At the DFT (PBE) level, NaCl-type YS shows a formation energy of -2.03 eV/atom.

At the r2SCAN meta-GGA level, tetragonal ZnCd2SSe2 [I-4m2] shows a formation energy of -0.80 eV/atom.

At the r2SCAN meta-GGA level, tetragonal ZnNi3Fe2 [P4/mmm] (remark: doubtful: it includes the strain energy of another functional's geometry) shows a formation energy of -0.13 eV/atom.

According to optB88-vdW, Ti2Cl3Br3 [Cm] (remark: doubtful: it includes the strain energy of another functional's geometry) has a formation energy of -1.84 eV/atom.

According to DFT-LDA, PtPdNi2Ge4 [Pm] (remark: doubtful: it includes the strain energy of another functional's geometry) has a formation energy of -0.44 eV/atom.

According to SCAN, trigonal TiO2 [P3121] (remark: doubtful: it includes the strain energy of another functional's geometry) has a formation energy of -3.23 eV/atom. Measurements on TiO2 (phase not stated) find a formation enthalpy of -939.7 kJ/mol (298.15 K).

At the DFT (PBE) level, monoclinic Al2Ga2InAs5 [Cm] shows a formation energy of -0.37 eV/atom.

At the DFT-LDA level, 3R-NbS2 [R3m] (remark: doubtful: it includes the strain energy of another functional's geometry) shows a formation energy of -1.24 eV/atom. Experimentally, NbS2 (phase not stated) has a formation enthalpy of -356 kJ/mol, or -1.23 eV/atom (298.15 K).

At the DFT (PBEsol) level, Cu3ZnPd2 [P-3m1] shows a formation energy of -0.16 eV/atom.

At the DFT (PBEsol) level, orthorhombic CdZn3Cu4Ag4 [Pmm2] shows a formation energy of 0.14 eV/atom.

At the DFT (PBEsol) level, tetragonal TaVC2 [P4/mmm] (remark: doubtful: it includes the strain energy of another functional's geometry) shows a formation energy of -0.53 eV/atom.

At the DFT (PBEsol) level, HfTiN2 [P-6m2] shows a formation energy of -1.86 eV/atom.

According to r2SCAN meta-GGA, monoclinic Sc3B5AsP7 [Pm] (remark: doubtful: it includes the strain energy of another functional's geometry) has a formation energy of -0.42 eV/atom.

At the WC level, rhombohedral SnGe4STe4 [R3m] shows a formation energy of -0.19 eV/atom.

According to DFT (PBE), Ni2SeS [P-6m2] has a formation energy of -0.23 eV/atom.

According to PBEsol+D3, an ultrathin sheet of monoclinic BiSb3Te6 [Cm] (1 layer thick) (remark: doubtful: it includes the strain energy of another functional's geometry) has a formation energy of -0.05 eV/atom.

According to DFT (PBE), trigonal TiHf2Se4Te2 [P3m1] (remark: doubtful: it includes the strain energy of another functional's geometry) has a formation energy of -1.13 eV/atom.

According to r2SCAN meta-GGA, monoclinic Ni7CoNb3 [Cm] (remark: doubtful: it includes the strain energy of another functional's geometry) has a formation energy of -0.21 eV/atom.

According to DFT (PBE), tetragonal MoGeSi [I4mm] (remark: doubtful: it includes the strain energy of another functional's geometry) has a formation energy of -0.28 eV/atom.

At the DFT (PBE) level, rhombohedral Ga4AlSc3S12 [R3] shows a formation energy of -1.04 eV/atom.

According to DFT-LDA, rhombohedral AlGaO3 [R3c] has a formation energy of -2.81 eV/atom.

According to DFT-LDA, a sheet of AlInTeSe (remark: doubtful: it includes the strain energy of another functional's geometry) has a formation energy of -0.39 eV/atom.

According to r2SCAN meta-GGA, hexagonal CdPbSSe [P63mc] has a formation energy of -0.63 eV/atom.

At the DFT (PBEsol) level, orthorhombic Ga2Tl2SeTeS2 [Pma2] shows a formation energy of -0.50 eV/atom.

According to revPBE+D3(BJ), cubic AgK2SbCl6 [Fm-3m] has a formation energy of -1.45 eV/atom.

According to SevenNet-0 (machine-learned potential), orthorhombic WGeSi [Amm2] has a formation energy of -0.20 eV/atom.

According to PBE+rVV10L, an ultrathin sheet of monoclinic TaHfTe4 [P2/m] (1 layer thick) (remark: doubtful: it includes the strain energy of another functional's geometry) has a formation energy of -0.45 eV/atom.

At the DFT (PBE) level, Ni2GeSi [Pmn21] (remark: doubtful: it includes the strain energy of another functional's geometry) shows a formation energy of -0.39 eV/atom.

According to DFT (PBE), B2NP [R3m] (remark: doubtful: it includes the strain energy of another functional's geometry) has a formation energy of -0.28 eV/atom.

At the r2SCAN meta-GGA level, cubic Au3W5 [Im-3m] shows a formation energy of 0.71 eV/atom.

At the revPBE level, rhombohedral AlInPSb [R3m] (remark: doubtful: it includes the strain energy of another functional's geometry) shows a formation energy of -0.18 eV/atom.

At the r2SCAN meta-GGA level, orthorhombic LiNaH4O2Cl2 [Cmcm] shows a formation energy of -1.46 eV/atom.